First-principles data

Within r²SCAN, monoclinic PtIn (C2/m, no. 12) is found to have a rms displacement along one axis at 0 K (Pt) of 0.033 Å and a rms displacement along one axis at 0 K (In) of 0.037 Å.
Within r2SCAN+rVV10, monoclinic BaAgScTe₃ (P2₁/m, no. 11) is found to have a rms displacement along one axis at 0 K (Ag) of 0.048 Å, a rms displacement along one axis at 0 K (Ba) of 0.042 Å, a rms displacement along one axis at 0 K (Sc) of 0.051 Å and a rms displacement along one axis at 0 K (Te) of 0.040 Å.
Within r2SCAN+rVV10, Mg4ZnSe5 (R3m) is found to have a rms displacement along one axis at 0 K (Mg) of 0.060 Å, a rms displacement along one axis at 0 K (Zn) of 0.050 Å and a rms displacement along one axis at 0 K (Se) of 0.046 Å.
monoclinic Y₃ONS₂ (C2/m, no. 12) was studied in r²SCAN, where its rms displacement along one axis at 0 K (Y) equals 0.036 Å, its rms displacement along one axis at 0 K (O) equals 0.054 Å, its rms displacement along one axis at 0 K (N) equals 0.054 Å and its rms displacement along one axis at 0 K (S) equals 0.051 Å.
orthorhombic potassium stannate (K₂SnO₃) (Pnma, no. 62) was studied in r²SCAN, where its rms displacement along one axis at 0 K (K) equals 0.061 Å, its rms displacement along one axis at 0 K (Sn) equals 0.035 Å and its rms displacement along one axis at 0 K (O) equals 0.066 Å.
Within r²SCAN, trigonal Rb₂RhF₆ (P-3m1, no. 164) is found to have a rms displacement along one axis at 0 K (Rb) of 0.052 Å, a rms displacement along one axis at 0 K (Rh) of 0.039 Å and a rms displacement along one axis at 0 K (F) of 0.071 Å.
double perovskite Ba₂MgMoO₆ was studied in r²SCAN, where its rms displacement along one axis at 0 K (Ba) equals 0.035 Å, its rms displacement along one axis at 0 K (Mg) equals 0.050 Å, its rms displacement along one axis at 0 K (Mo) equals 0.030 Å and its rms displacement along one axis at 0 K (O) equals 0.057 Å.
rhombohedral Pr₄Si₃S₁₂ (R3c, no. 161) was studied in r²SCAN, where its rms displacement along one axis at 0 K (Pr) equals 0.040 Å, its rms displacement along one axis at 0 K (Si) equals 0.048 Å and its rms displacement along one axis at 0 K (S) equals 0.054 Å.
Within r²SCAN, orthorhombic ordered Ba₀.₅Ca₀.₅Al₂O₄ (Imm2, no. 44) is found to have a rms displacement along one axis at 0 K (Ba) of 0.039 Å, a rms displacement along one axis at 0 K (Ca) of 0.049 Å, a rms displacement along one axis at 0 K (Al) of 0.043 Å and a rms displacement along one axis at 0 K (O) of 0.057 Å.
Within r²SCAN, orthorhombic ordered Zr₀.₂₅Ti₀.₇₅N (Cmmm, no. 65) is found to have a rms displacement along one axis at 0 K (Zr) of 0.031 Å, a rms displacement along one axis at 0 K (Ti) of 0.041 Å and a rms displacement along one axis at 0 K (N) of 0.050 Å.
Within r²SCAN, hexagonal BaGa₄O₇ (P6₃/m, no. 176) is found to have a rms displacement along one axis at 0 K (Ba) of 0.037 Å, a rms displacement along one axis at 0 K (Ga) of 0.035 Å and a rms displacement along one axis at 0 K (O) of 0.055 Å.
Within r2SCAN+U, hexagonal FeInO₃ (P6₃/mmc, no. 194) is found to have a rms displacement along one axis at 0 K (Fe) of 0.038 Å, a rms displacement along one axis at 0 K (In) of 0.033 Å and a rms displacement along one axis at 0 K (O) of 0.053 Å.
anti-Th3P4-type Y₄Sb₃ was studied in r2SCAN+rVV10, where its rms displacement along one axis at 0 K (Y) equals 0.042 Å and its rms displacement along one axis at 0 K (Sb) equals 0.038 Å.
Within r²SCAN, trigonal barium zincate (BaZnO₂) (P3₁21, no. 152) is found to have a rms displacement along one axis at 0 K (Ba) of 0.039 Å, a rms displacement along one axis at 0 K (Zn) of 0.042 Å and a rms displacement along one axis at 0 K (O) of 0.064 Å.
Sr4Mg6F19 (I23) was studied in r²SCAN, where its rms displacement along one axis at 0 K (Sr) equals 0.046 Å, its rms displacement along one axis at 0 K (Mg) equals 0.051 Å and its rms displacement along one axis at 0 K (F) equals 0.066 Å.
Within r²SCAN, tetragonal MgInAlS₄ (I-4, no. 82) is found to have a rms displacement along one axis at 0 K (Mg) of 0.061 Å, a rms displacement along one axis at 0 K (In) of 0.042 Å, a rms displacement along one axis at 0 K (Al) of 0.053 Å and a rms displacement along one axis at 0 K (S) of 0.055 Å.
Within r²SCAN, δ-tungsten carbide is found to have a rms displacement along one axis at 0 K (W) of 0.022 Å and a rms displacement along one axis at 0 K (C) of 0.048 Å.
monoclinic K₃GdAs₂S₈ (C2/c, no. 15) was studied in r2SCAN+rVV10, where its rms displacement along one axis at 0 K (K) equals 0.076 Å, its rms displacement along one axis at 0 K (Gd) equals 0.039 Å, its rms displacement along one axis at 0 K (As) equals 0.044 Å and its rms displacement along one axis at 0 K (S) equals 0.061 Å.
AgRh2F12 (P-1) was studied in r2SCAN+rVV10, where its rms displacement along one axis at 0 K (Ag) equals 0.043 Å, its rms displacement along one axis at 0 K (Rh) equals 0.041 Å and its rms displacement along one axis at 0 K (F) equals 0.071 Å.
orthorhombic barium orthogermanate (Ba₂GeO₄) (Pnma, no. 62) was studied in r²SCAN, where its rms displacement along one axis at 0 K (Ba) equals 0.041 Å, its rms displacement along one axis at 0 K (Ge) equals 0.038 Å and its rms displacement along one axis at 0 K (O) equals 0.064 Å.
MgScMoO4 (Imma) was studied in r2SCAN+U, where its rms displacement along one axis at 0 K (Mg) equals 0.049 Å, its rms displacement along one axis at 0 K (Sc) equals 0.040 Å, its rms displacement along one axis at 0 K (Mo) equals 0.032 Å and its rms displacement along one axis at 0 K (O) equals 0.052 Å.
Within r2SCAN+rVV10, trigonal RbAu₃Se₂ (P-3m1, no. 164) is found to have a rms displacement along one axis at 0 K (Rb) of 0.061 Å, a rms displacement along one axis at 0 K (Au) of 0.045 Å and a rms displacement along one axis at 0 K (Se) of 0.047 Å.
Within r2SCAN+U, monoclinic Nd₂CoPtO₆ (P2₁/c, no. 14) is found to have a rms displacement along one axis at 0 K (Nd) of 0.032 Å, a rms displacement along one axis at 0 K (Co) of 0.039 Å, a rms displacement along one axis at 0 K (Pt) of 0.025 Å and a rms displacement along one axis at 0 K (O) of 0.055 Å.
trigonal Sc₃N₂ (P-3m1, no. 164) was studied in r²SCAN, where its rms displacement along one axis at 0 K (Sc) equals 0.040 Å and its rms displacement along one axis at 0 K (N) equals 0.053 Å.